Computed values

When O$_{ads}$ on Os/Pt(111) capped with one monolayer of Rh is calculated with RPA (VASP), the O adsorption energy at 1/4 ML coverage is -1.87 eV, the ΔE$_{ads}$(O, 1/4 → 1/2 ML) is -1.14 eV and the adsorption energy E$_{ads}$ of the O added between 1/2 and 1 ML is -0.504 eV.